Calculated properties

At the r2SCAN on HSE06 geometries level, the Sc–Ti complex (Sc_Al–Ti_Al) in AlN (charge -1, spin 1, about Cs symmetry, nucleus: Al with 4 N at 1.86 to 1.90 Å, 2.92 Å from the atom with the most spin, mean of 2 alike) shows a quadrupole coupling eQVzz/h of ²⁷Al of -2.27 MHz and a net spin on the atom (in its Voronoi cell) of 0.024 electrons.